First-principles data

Task: estimate the r2SCAN+U result for Sr2Ca2Co3FeO12 (Pm).
Answer: ΔHf -1.96 eV atom⁻¹

Task: estimate the r2SCAN result for K2Pd3As (R-3m).
Answer: ΔHf -0.34 eV atom⁻¹

Experiment gives Ta2O5 (phase not stated) a formation enthalpy of -3.029 eV/atom (298 K).
Q: What does r2SCAN give for Ta2O5 (tantalum(V) oxide) (Cm)?
A: The ΔHf is -3.03 eV atom⁻¹.

Q: What does r2SCAN give for PtCuZn (Imm2)?
A: The ΔHf is -0.36 eV atom⁻¹.

Q: What does r2SCAN+rVV10 give for Na2In2SnSe6 (C2/m)?
A: The ΔHf is -0.85 eV atom⁻¹.

Task: estimate the r2SCAN result for CaTi2Ir2 (I4/mmm).
Answer: ΔHf -0.79 eV atom⁻¹

Task: estimate the r2SCAN+U result for Tl2HgNpI6 (R3).
Answer: ΔHf -0.83 eV atom⁻¹

Q: What does r2SCAN give for Pd8Pt2Ag (C2/m)?
A: The ΔHf is -0.02 eV atom⁻¹.

Task: estimate the r2SCAN result for Cs5Au4F (I4).
Answer: ΔHf -0.79 eV atom⁻¹

Task: estimate the r2SCAN result for Ti2Ta2Co (I4/mmm).
Answer: ΔHf -0.09 eV atom⁻¹

Task: estimate the r2SCAN+rVV10 result for ZnH2SBr2 (Cmc21).
Answer: ΔHf -0.51 eV atom⁻¹

Q: What does r2SCAN give for Ta4V3Rh (P4/mmm)?
A: The ΔHf is -0.19 eV atom⁻¹.

Q: What does r2SCAN give for Nb2WB2 (P4/mbm)?
A: The ΔHf is -0.69 eV atom⁻¹.

Q: What does r2SCAN give for K2Bi2O5 (P1)?
A: The ΔHf is -1.34 eV atom⁻¹.

Q: What does r2SCAN give for Au2Ga2Bi (I4/mmm)?
A: The ΔHf is -0.08 eV atom⁻¹.

Task: estimate the r2SCAN result for Y4Co3In16 (P4/mmm).
Answer: ΔHf -0.34 eV atom⁻¹